DFT results

HfTiAg (P4/nmm) / optB88-vdW / theoretical energy band gap 0.0 eV
BeHgZn2S4 (R3m) / DD-RSH-CAM+SOC / theoretical energy band gap 2.4 eV
rock-salt PbSe (Fm-3m) / rVV10 / theoretical energy band gap 0.4 eV [experimental value: band gap = 0.28 eV (300 K)]
CsRb5Au2Br4 (C2/m), (001) biaxial strain, ε_∥ = -1.5%, ε_⊥ = 0 / DFT-r2SCAN / theoretical energy band gap 3.5 eV